DFT results

Q: What does PBEsol on r²SCAN geometries give for Mg at an Zr site in a-ZrB2 (sample mean, one value per site) (remark: not checked against measurements; a learned potential made the glass)?
A: The substitution energy with bulk Mg and bulk Zr as reference states is 1.96 eV.

Q: What does BEEF-vdW on rescaled rev-vdW-DF2 geometries give for substitutional Nb at a site 4.6 Å below the W(100) surface (remark: the same calculation in rev-vdW-DF2 missed its lab check on pure metals)?
A: The Nb_W defect formation energy with chemical potentials from solid Nb and solid W is -0.17 eV.

Q: What does BEEF-vdW on rescaled rev-vdW-DF2 geometries give for Rh-doped Pd(100) (one substitutional Rh in the topmost layer) (remark: the same calculation in rev-vdW-DF2 missed its lab check on pure metals)?
A: The Rh_Pd defect formation energy with chemical potentials from solid Rh and solid Pd is 0.64 eV and the ΔE_seg (this site minus the equivalent site at 3.9 Å depth) is 0.37 eV.

Q: What does r²SCAN+rVV10 on rescaled rev-vdW-DF2 geometries give for H in place of one Ni atom 4.0 Å below the ferromagnetic Ni(111) surface (H sits at the side of the vacancy, whose formation is included) (remark: the same calculation in rev-vdW-DF2 missed its lab check on pure metals)?
A: The substitution energy of H for Ni, H from gaseous ½ H2, Ni returned to ferromagnetic solid Ni is 1.48 eV.

Task: estimate the DFT (r2SCAN) result for Nb at an Ta site in a-Ir45Ta55 (sample mean, one value per site) (remark: not checked against measurements; a learned potential made the glass; only 2 sites gave a value).
Answer: substitution energy with bulk Nb and bulk Ta as reference states 0.13 eV

Task: estimate the RPBE on rescaled rev-vdW-DF2 geometries result for substitutional Hf at the Zr site 4.3 Å below the Si-terminated ZrSi2(021) surface (axes labelled so that c < a < b) (remark: the same calculation in rev-vdW-DF2 missed its lab check on pure metals).
Answer: Hf_Zr defect formation energy with chemical potentials from solid Hf and solid Zr 0.28 eV and ΔE_seg (this site minus the equivalent site at 4.6 Å depth) 0.01 eV

Task: estimate the r²SCAN+rVV10 on rescaled rev-vdW-DF2 geometries result for substitutional W at a site 4.4 Å below the Ru(10-11) surface (remark: the same calculation in rev-vdW-DF2 missed its lab check on pure metals).
Answer: W_Ru defect formation energy with chemical potentials from solid W and solid Ru -0.21 eV

Q: What does r²SCAN+rVV10 on rescaled rev-vdW-DF2 geometries give for Sb substituting for one Ti atom at a depth of 0.8 Å in Si/Ti-terminated TiSi(210) (lattice parameters b < c < a, Sb relaxed off-site) (remark: the same calculation in rev-vdW-DF2 missed its lab check on pure metals)?
A: The substitution energy of Sb for Ti (Sb referenced to gas-phase SbH3 minus 3/2 H2, Ti to solid Ti) is 1.09 eV and the ΔE_seg (this site minus the equivalent site at 5.1 Å depth) is -2.94 eV.

Q: What does r²SCAN+rVV10 on rescaled rev-vdW-DF2 geometries give for substitutional Pd on one Si site 4.5 Å below the Si-terminated CoSi2(111) surface (remark: the same calculation in rev-vdW-DF2 missed its lab check on pure metals; the thin clean slab is slightly more stable with its upper planes slid)?
A: The Pd_Si defect formation energy with chemical potentials from solid Pd and solid Si is 1.02 eV and the ΔE_seg (this site minus the equivalent site at 6.1 Å depth) is -0.01 eV.

Q: What does BEEF-vdW on rescaled rev-vdW-DF2 geometries give for one nickel atom incorporated substitutionally on the silicon sublattice of TiSi2 (C54 phase) 2.8 Å below the Si/Ti-terminated (131) surface (indexed with a < b < c) (remark: the same calculation in rev-vdW-DF2 missed its lab check on pure metals)?
A: The substitution energy relative to bulk Si and ferromagnetic bulk Ni is 0.68 eV and the ΔE_seg (this site minus the equivalent site at 4.6 Å depth) is -0.44 eV.

Q: What does BEEF-vdW on rescaled rev-vdW-DF2 geometries give for Nb_Rh in RhSi(011) (structure type MnP, Si termination, depth 3.3 Å) (unit cell with b < a < c) (remark: the same calculation in rev-vdW-DF2 missed its lab check on pure metals)?
A: The Nb_Rh defect formation energy with chemical potentials from solid Nb and solid Rh is 1.65 eV.

Q: What does RPBE on rescaled rev-vdW-DF2 geometries give for substitutional Pd at the Ta site 1.2 Å below the Si-terminated TaSi2(10-12) surface (remark: the same calculation in rev-vdW-DF2 missed its lab check on pure metals)?
A: The Pd_Ta defect formation energy with chemical potentials from solid Pd and solid Ta is 0.46 eV and the ΔE_seg (this site minus the equivalent site at 4.2 Å depth) is -1.35 eV.